## CaAlGe₃ (P3̄m1)
DFT (r2SCAN) results
ρ: 4.21 g/cm^3
signed distance to the hull of all other phases (positive above): 13 meV per atom
cohesive energy (E_coh): 3.86 eV atom⁻¹
DOS at the Fermi level: 0.05 per eV per atom

## SrWBS₅ (P1̄)
DFT (r2SCAN) results
ρ: 4.18 g/cm^3
signed distance to the hull of all other phases (positive above): 59 meV per atom
cohesive energy (E_coh): 4.92 eV atom⁻¹

## ZrCO4 (I-42m)
r²SCAN+rVV10 results
ρ: 5.04 g/cm^3
signed distance to the hull of all other phases (positive above): 100 meV per atom
cohesive energy (E_coh): 6.67 eV atom⁻¹

## Co2Al2Si (P-4c2)
DFT (r2SCAN) results
ρ: 5.37 g/cm^3
signed distance to the hull of all other phases (positive above): 184 meV per atom
cohesive energy (E_coh): 4.55 eV atom⁻¹
DOS at the Fermi level: 0.27 per eV per atom